Computed values

AlIn3As4 [No. 215], interstitial ruthenium (Ru_i), an ordered alloy by r2SCAN+rVV10 (remark: the spin is unsure; a lower state may be missing) -> unpaired electrons (charge +2) 0.0, unpaired electrons (charge +1) 1, unpaired electrons (charge 0) 2, local moment on the Ru atom (charge +1, in its PAW sphere) 0.80 μB, local moment on the Ru atom (charge 0, in its PAW sphere) 1.52 μB
Al7ScN8 [No. 8], aluminum-site iron (Fe_Al), an ordered alloy, on the 2a site with 4 N neighbours at a mean 1.91 Å by r2SCAN meta-GGA -> unpaired electrons (charge +3) 2, unpaired electrons (charge +2) 3, unpaired electrons (charge +1) 4, unpaired electrons (charge 0) 5, unpaired electrons (charge -1) 4, unpaired electrons (charge -2) 3
wurtzite AlN [P63mc], Pd on Al's site by r2SCAN meta-GGA (remark: the spin is unsure) -> unpaired electrons (charge +2) 1, unpaired electrons (charge +1) 2, unpaired electrons (charge 0) 3, unpaired electrons (charge -1) 2, unpaired electrons (charge -2) 1, unpaired electrons (charge -3) 0.0
romarchite (stannous oxide), tin-site zirconium (Zr_Sn) by r2SCAN+rVV10 (remark: the spin is unsure) -> unpaired electrons (charge +1) 1, local moment on the Zr atom (charge +1, in its PAW sphere) 0.32 μB
sinoite (disilicon dinitride oxide), interstitial zinc (Zn_i) by r2SCAN meta-GGA (remark: the spin is unsure; a lower state may be missing) -> unpaired electrons (charge +2) 0.0, unpaired electrons (charge +1) 1, unpaired electrons (charge 0) 0.0, unpaired electrons (charge -2) 0.0, local moment on the Zn atom (charge +1, in its PAW sphere) 0.41 μB
rutile (titania), oxygen-site bromine (Br_O) by r2SCAN meta-GGA -> unpaired electrons (charge +1) 0.0, unpaired electrons (charge 0) 1
2H-tungsten(IV) selenide [No. 194], tungsten-site potassium (K_W) by r2SCAN+rVV10 (remark: the spin is unsure) -> unpaired electrons (charge 0) 1, local moment on the K atom (charge 0, in its PAW sphere) 0.01 μB
GeSi3 [No. 115], germanium-site fluorine (F_Ge), an ordered alloy by r2SCAN meta-GGA (remark: the spin is unsure) -> unpaired electrons (charge +1) 0.0, unpaired electrons (charge 0) 1, local moment on the F atom (charge 0, in its PAW sphere) 0.02 μB
zinc-blende AlAs [F-43m], Au on Al's site by r2SCAN meta-GGA (remark: the spin is unsure) -> unpaired electrons (charge -1) 1, unpaired electrons (charge -2) 0.0, local moment on the Au atom (charge -1, in its PAW sphere) 0.17 μB
1T-hafnium disulphide [No. 164], hafnium-site indium (In_Hf) by r2SCAN+rVV10 -> unpaired electrons (charge 0) 1, unpaired electrons (charge -1) 0.0
IGZO [No. 160], zinc-site manganese (Mn_Zn) by r2SCAN meta-GGA -> unpaired electrons (charge +3) 2, unpaired electrons (charge +2) 3, unpaired electrons (charge +1) 4, unpaired electrons (charge 0) 5, local moment on the Mn atom (charge +3, in its PAW sphere) 1.92 μB, local moment on the Mn atom (charge +2, in its PAW sphere) 2.81 μB
Al7GaN8 [No. 8], interstitial silicon (Si_i), an ordered alloy by r2SCAN meta-GGA (remark: the spin is unsure; a lower state may be missing) -> unpaired electrons (charge +4) 0.0, unpaired electrons (charge +2) 0.0, unpaired electrons (charge 0) 0.0, unpaired electrons (charge -1) 1, unpaired electrons (charge -2) 0.0, local moment on the Si atom (charge -1, in its PAW sphere) 0.20 μB
2H-molybdenum(IV) sulfide [No. 194], molybdenum-site gallium (Ga_Mo) by r2SCAN+rVV10 (remark: the spin is unsure) -> unpaired electrons (charge 0) 1, local moment on the Ga atom (charge 0, in its PAW sphere) 0.01 μB
hafnium zirconate [No. 2], zirconium-site germanium (Ge_Zr), an ordered alloy by r2SCAN meta-GGA -> unpaired electrons (charge +2) 0.0, unpaired electrons (charge +1) 1, unpaired electrons (charge 0) 0.0, unpaired electrons (charge -2) 0.0
monoclinic zirconium oxide, interstitial iron (Fe_i) by r2SCAN meta-GGA (remark: a lower state may be missing) -> unpaired electrons (charge +4) 4, unpaired electrons (charge +3) 3, unpaired electrons (charge 0) 2, unpaired electrons (charge -1) 1, unpaired electrons (charge -2) 0.0, local moment on the Fe atom (charge +4, in its PAW sphere) 3.12 μB
ZnTe [F-43m], interstitial Ta by r2SCAN+rVV10 (remark: the spin is unsure; a lower state may be missing) -> unpaired electrons (charge +2) 3, unpaired electrons (charge +1) 2, unpaired electrons (charge 0) 1, unpaired electrons (charge -1) 0.0, local moment on the Ta atom (charge +2, in its PAW sphere) 1.65 μB, local moment on the Ta atom (charge +1, in its PAW sphere) 1.10 μB
zinc-blende cadmium(II) telluride, tellurium-site tin (Sn_Te) by r2SCAN+rVV10 (remark: the spin is unsure) -> unpaired electrons (charge +2) 0.0, unpaired electrons (charge -1) 1, unpaired electrons (charge -2) 0.0
rhombohedral germanium monotelluride, germanium-site indium (In_Ge) by r2SCAN+rVV10 -> unpaired electrons (charge 0) 1, unpaired electrons (charge -1) 0.0, local moment on the In atom (charge 0, in its PAW sphere) 0.15 μB
cubic indium(III) arsenide [No. 216], indium-site niobium (Nb_In) by r2SCAN+rVV10 (remark: the spin is unsure) -> unpaired electrons (charge +2) 0.0, unpaired electrons (charge +1) 1, unpaired electrons (charge 0) 2, local moment on the Nb atom (charge +1, in its PAW sphere) 0.73 μB, local moment on the Nb atom (charge 0, in its PAW sphere) 1.31 μB
α-germanium monoselenide [No. 62], interstitial nickel (Ni_i) by r2SCAN+rVV10 (remark: a lower state may be missing) -> unpaired electrons (charge +1) 1, unpaired electrons (charge 0) 0.0, local moment on the Ni atom (charge +1, in its PAW sphere) 0.42 μB
alpha-germanium, substitutional rhodium impurity (Rh_Ge) by r2SCAN meta-GGA (remark: the spin is unsure) -> unpaired electrons (charge +1) 0.0, unpaired electrons (charge 0) 1, unpaired electrons (charge -1) 0.0, local moment on the Rh atom (charge 0, in its PAW sphere) 0.29 μB
tetragonal germanium oxide, interstitial ruthenium (Ru_i) by r2SCAN meta-GGA (remark: the spin is unsure; a lower state may be missing) -> unpaired electrons (charge +4) 2, unpaired electrons (charge +3) 1, unpaired electrons (charge +2) 0.0, unpaired electrons (charge +1) 1, local moment on the Ru atom (charge +4, in its PAW sphere) 1.47 μB, local moment on the Ru atom (charge +3, in its PAW sphere) 0.81 μB
Al7BN8 [No. 8], boron-site beryllium (Be_B), an ordered alloy by r2SCAN meta-GGA -> unpaired electrons (charge 0) 1, unpaired electrons (charge -1) 0.0
bixbyite In2O3 [Ia-3], interstitial Ni by r2SCAN meta-GGA (remark: a lower state may be missing) -> unpaired electrons (charge +4) 0.0, unpaired electrons (charge +3) 1, unpaired electrons (charge +2) 2, local moment on the Ni atom (charge +3, in its PAW sphere) 0.87 μB, local moment on the Ni atom (charge +2, in its PAW sphere) 1.57 μB